Calculated properties

otherwise H-terminated Si(110), band of the umbrella of CH3 bonded to Si (one mode per cell) at the reacting site before the step SiH2CH3* → SiH* + CH4(g) (at two bonded surface atoms (Si-SiH2CH3 and Si-H)), A_cell = 1.3 nm² by rev-vdW-DF2 (remark: not checked against measurements) → infrared intensity (per cell, field normal to the surface) 2.6 km/mol
OH-terminated α-cristobalite SiO₂(101) with 4.9 single Si-OH groups per nm², band of the O-H stretch of weakly hydrogen-bonded OH bonded to Si (one mode per cell) at the reacting site before the step O-H* + Si(nPr)Cl3 → O-Si(nPr)Cl2* + HCl, A_cell = 1.6 nm² by GGA-PBEsol (remark: not checked against measurements; rough, from few k-points) → infrared intensity (per cell, summed over both in-plane directions) 540 km/mol